amorphous Ga-Zn oxide (Ga:Zn = 1:2), Zn atom (neighbours O at 1.94, 1.98 and 2.02 Å; H at 1.60 Å; nearest metal Zn at 2.65 Å; 1.6 Å from the defect) at an O vacancy holding one H (charge -1; as H on metal; the missing O was bonded to 1 Ga and 2 Zn; nearest metals Zn at 1.3 Å, Zn at 2.0 Å, Ga at 2.7 Å, Ga at 3.2 Å and Ga at 3.4 Å) by r2SCAN meta-GGA (remark: such values missed their lab check; a learned potential made the glass; metals trap two of the electrons, and in HSE06 such forms are almost never as stable as charge +1) => quadrupole coupling C_Q of ⁶⁷Zn 18.9 MHz, field-gradient asymmetry η 0.73
amorphous Ga-Zn oxide (Ga:Zn = 1:5), Zn atom (bonded to 4 O; 3.08 Å from the defect) at interstitial H (charge -1; as a hydroxyl; nearest metals Zn at 2.4 Å, Zn at 2.5 Å, Zn at 2.5 Å, Zn at 2.8 Å and Zn at 3.1 Å) by HSE06 on r²SCAN geometries (remark: such values missed their lab check; a learned potential made the glass; it may ionize in a larger cell; metals trap two of the electrons, and in HSE06 such forms are almost never as stable as charge +1) => quadrupole coupling C_Q of ⁶⁷Zn 10.8 MHz